Calculated properties

Crystal, Space group, Case, Functional, Remark, Result
CrHfF6 (chromium hafnium fluoride), I4/mmm, -, N12, doubtful, electron effective mass m* 1.58 m_e
La2TaNbO8 (lanthanum tantalum niobium oxide), P-1, on the lattice of Lu2TaNbO8, HSE, -, calculated minimum direct band gap 5.278 eV
C2H6Hg, P21/c, -, r²SCAN+D3(BJ), -, formation energy per atom -0.06 eV atom⁻¹
Mg2Cd2S2TeSe, Pm, -, GGA-PBEsol, -, onset energy of strong light absorption (abs. coeff. 10/μm) 3.062 eV; R(589 nm) 22.07 %; refractive index at a wavelength of 589 nm 2.761; imaginary refractive index (589 nm) 0.164; refractive index at a wavelength of 193 nm 2.003; imaginary refractive index (193 nm) 1.755
intermetallic CoCu3Al4, P4/mmm, -, MACE-MPA-0 (machine-learned potential), -, V/N 12.7 Å³/atom
intermetallic FeNi4Cd3, P4/mmm, -, MACE-MPA-0 (machine-learned potential), without LO-TO splitting, highest optical phonon frequency at Γ 210 1/cm
AgAsF4, Pmn21, -, r²SCAN, -, electron effective mass m* 0.78 m_e
intermetallic CaNi2Pd2Pb6, Amm2, -, PET-OMat-S (machine-learned potential), -, Hill shear modulus 17.24 GPa; Hill-averaged Young's modulus 47.38 GPa; ν (Hill average) 0.374; polycrystalline longitudinal sound velocity 2.863 km/s; transverse elastic wave velocity in the polycrystal 1.285 km/s; Debye characteristic temperature from elastic data 151.0 K
SrPb3Ti4O12 (strontium lead titanium oxide), Amm2, -, MACE-MPA-0+D3(BJ) (machine-learned potential), -, V/N 12.6 Å³/atom
intermetallic Hf3In5, Pmmm, -, SevenNet-l3i5 (machine-learned potential), -, Hill shear modulus 19.80 GPa; Hill-averaged Young's modulus 55.20 GPa; ν (Hill average) 0.394; polycrystalline longitudinal sound velocity 3.304 km/s; transverse elastic wave velocity in the polycrystal 1.381 km/s; Debye characteristic temperature from elastic data 165.5 K
C26H8F4N4S2, P21/c, -, TASK, -, calculated E_g 0.39 eV
SnCdCu2S2Se2, Pc, -, PET-MAD-S 1.6 (machine-learned potential), -, Hill shear modulus 21.76 GPa; Hill-averaged Young's modulus 58.51 GPa; highest Gamma-point phonon wavenumber of the calculated cell 317.8 1/cm; ΔE vs. Fmm2 order -2.158 meV/atom; ν (Hill average) 0.344; polycrystalline longitudinal sound velocity 4.168 km/s
FrMnSb (francium manganese antimonide), P4/nmm, -, LDA, -, magnetization M 0.00 μB/atom
MnRu2Co3, C2/m, -, HISS, -, calculated E_g 0.00 eV
GaInLiNaS4, P1, -, HSE, doubtful: it includes the strain energy of another functional's geometry, ΔE vs. I-4 order 75.48 meV/atom
Mn2FeCoNi2, P3m1, -, SOGGA, -, DOS within ~0.2 eV of E_F 1.455 states/eV per atom; spin polarisation of the electronic states near the Fermi level -23.26 %; largest local spin magnetic moment μ_spin 3.079 Bohr magnetons